Calculated properties

* tin tungsten sulfide SnWS4 (P2/m, no. 10): LDA (VWN) density of states within about 0.2 eV of the Fermi level 0.269 states/eV per atom
* half-Heusler TiPtGe (F-43m): MACE-MPA-0 (machine-learned potential) volume 18 Å³/atom
* WC-type tungsten mononitride, +1% biaxial strain in the (10-10) plane: r²SCAN lowest optical phonon at the zone centre (negative if imaginary) 447.0 cm⁻¹
* magnesium tin mercury sulfide MgSn2HgS4 (P2/m, no. 10): r²SCAN (remark: without LO-TO splitting) highest zone-center phonon frequency 253 cm-1
* intermetallic Mn4Pd3Ni (P4/mmm, no. 123): HISS volume 15 Å³/atom
* intermetallic VRh (Cmmm, no. 65): HISS lowest optical phonon at the zone centre (negative if imaginary) 162.5 cm⁻¹
* AgAu3Br3I (Cm, no. 8): r2SCAN+SOC mean electron effective mass 0.60 m_e
* rubidium iridium selenide RbIrSe2 (P-3m1, no. 164): PET-OMat-S (machine-learned potential) shear modulus (Hill average) 30.81 GPa, Young's modulus (Hill average) 77.65 GPa, elastic constant C11 115.8 GPa, elastic constant C12 34.68 GPa, elastic constant C13 28.16 GPa, elastic constant C33 80.87 GPa
* scandium orthoniobate (Cmc2_1, no. 36), +2.4% biaxial strain in the (001) plane, other dimensions held: GGA-PBEsol (remark: without LO-TO splitting) highest zone-center phonon frequency 918 cm-1
* intermetallic Sc2CoPd (P4/mmm, no. 123): WC density of states within about 0.2 eV of the Fermi level 0.554 states/eV per atom, mean Fermi velocity 5.162 10⁵ m/s, spin polarisation near the Fermi level 3.79 %, largest spin moment on one atom 0.792 μB
* intermetallic ZrPd2Zn3 (P4mm, no. 99): r²SCAN calculated band gap 0.0 eV
* intermetallic WPt5 (P-62m, no. 189), at 1.5 GPa: HSE12s density of states within about 0.2 eV of the Fermi level 0.812 states/eV per atom
* intermetallic Ta2Nb4Mo3W3 (Cm, no. 8): SevenNet-l3i5 (machine-learned potential) transverse speed of sound in a polycrystal 1.958 km/s, elastic Debye temperature 256.3 K
* beta-mercury(II) sulfide, +1% uniaxial strain along [001], other dimensions held: optPBE-vdW lowest optical phonon at the zone centre (negative if imaginary) 145.4 cm⁻¹
* Rb4IrO4 (C2/m): MACE-MPA-0 (machine-learned potential) (remark: without LO-TO splitting) highest zone-center phonon frequency 628 cm-1
* Ga5As4Sb (I-4m2, no. 119): GGA-PBEsol volume 24 Å³/atom
* L21 TaNi2Al, +1% biaxial strain in the (001) plane, other dimensions held: r²SCAN mean distance to the nearest neighbour 2.587 Å, shortest distance from Al to its first shell of neighbours 2.587 Å, longest distance from Al to its first shell of neighbours 2.587 Å
* lanthanum yttrium palladium oxide LaY3Pd4O10 (Pm, no. 6): WC (remark: doubtful: it includes the strain energy of another functional's geometry) energy of mixing from La2Pd2O5 and Y2Pd2O5 in the P42/m structure 5.790 meV/atom
* ScPd4Au (F-43m): HSE bulk modulus 152 GPa
* AlGa3Sb2Bi2 (Fmm2, no. 42): MACE-MPA-0 (machine-learned potential) transverse speed of sound in a polycrystal 1.878 km/s, elastic Debye temperature 198.4 K
* BaP3 (P21/c): HSE mean distance from P to its 2 nearest neighbours 2.193 Å
* YPdAs (F-43m): GGA-PBEsol formation energy -1.1 eV/atom
* BaGeF6 (R-3m), on the lattice of BaSiF6: HSE mean distance to the nearest neighbour 1.914 Å, mean distance from the Ge site to its 6 nearest neighbours 1.795 Å
* barium hafnium phosphide BaHfP2 (C2/m, no. 12): HSE density of states within about 0.4 eV of the Fermi level 0.098 states/eV per atom